First-principles data

Formula; Space group; Case; Functional; Remark; Result
Ni2GeSi(100) surface; Pmn21; 10.1 Å film; GGA-PBE; -; density of electronic states g(E) within roughly 0.2 eV on either side of the Fermi level 0.383 states/eV per atom
HfZrN2; P4/mmm; -; GGA-PBE; -; cell volume per atom 11.9 A^3/atom
Y2Ga4ScAlN8; P3m1; -; GGA-PBE; -; electron effective mass 0.24 m_e
anatase HfO2(001) surface; -; 10.5 Å film; MACE-MPA-0 (machine-learned potential); -; surface energy σ 1.24 J/m2
V2WC3; P-62c; -; GGA-PBE; -; density of electronic states g(E) within roughly 0.4 eV on either side of the Fermi level 0.754 states/eV per atom
Si2GeN4; P21/m; -; MACE-MPA-0 (machine-learned potential); -; enthalpy of formation -0.81 eV atom⁻¹
MgZnO2(10-10) surface; R-3m; 5.2 Å film; GGA-PBEsol; -; "mean NN distance 1.912 Å; z_max − z_min of the slab's atomic positions 6.123 Å; smallest interatomic separation 1.749 Å"
Cd3SSeTe(11-20) surface; P3m1; 8.8 Å film; PBEsol+D3(BJ); doubtful: it includes the strain energy of another functional's geometry; surface energy σ 0.47 J/m2
C54 TiSi2(100) surface; -; 9.5 Å film; r²SCAN+D3(BJ); -; surface energy σ 2.60 J/m2
Mo2SeTe3; Pm; isolated sheet, 1 layer; r²SCAN+rVV10; doubtful; vacuum work function 4.95 eV
NbW3S4Se4; P3m1; -; GGA-PBE; -; density of electronic states g(E) within roughly 0.4 eV on either side of the Fermi level 0.207 states/eV per atom
Ta2NbGe6; C222; -; SevenNet-0 (machine-learned potential); -; enthalpy of formation -0.29 eV atom⁻¹
A15 Mo3Ga; Pm-3n; -; DFT-LDA; -; density of electronic states g(E) within roughly 0.4 eV on either side of the Fermi level 0.456 states/eV per atom
Pb2SeTe(11-20) surface; R-3m; 6.8 Å film; DFT-LDA; doubtful: it includes the strain energy of another functional's geometry; surface energy σ 0.69 J/m2
InAlNSb; P3m1; neutral H interstitial, 36-atom cell; DFT-LDA; -; density of electronic states g(E) within roughly 0.4 eV on either side of the Fermi level 0.255 states/eV per atom
monoclinic InSe; -; isolated sheet, 1 layer; PBE+D3(BJ); -; electron effective mass 0.33 m_e
Ta2TiC3; Immm; (010) surface, 8.9 Å film; WC; doubtful: it includes the strain energy of another functional's geometry; surface energy σ 1.79 J/m2
CsCl-type SiRu(110) surface; -; 8.2 Å film; GGA-PBEsol; -; vacuum work function 5.00 eV
Ga3AlAs3Sb; Amm2; Hg substituting for Al, 1 in 4; DFT-LDA; doubtful: it includes the strain energy of another functional's geometry; energy of substitution 1.35 eV
hexagonal HfB2; -; Sc substituting for Hf, 1 in 8; GGA-PBEsol; -; density of electronic states g(E) within roughly 0.4 eV on either side of the Fermi level 0.097 states/eV per atom
TaSi2; P3212; Al substituting for Si, 1 in 18; GGA-PBE; -; density of electronic states g(E) within roughly 0.4 eV on either side of the Fermi level 0.291 states/eV per atom
SrMgAlTaO6; F-43m; -; MACE-MPA-0 (machine-learned potential); -; cell volume per atom 11.7 A^3/atom
FeMoAs2(100) surface; Pmn21; 8.4 Å film; GGA-PBE; -; "density of electronic states g(E) within roughly 0.2 eV on either side of the Fermi level 0.811 states/eV per atom; near-E_F spin polarization -32.87 %; largest local magnetic moment (spin contribution) 2.269 μ_B"
Ga2SeS; R3m; isolated sheet, 3 layers; PBE+D3(BJ); -; cleavage energy E_cl 0.31 J/m2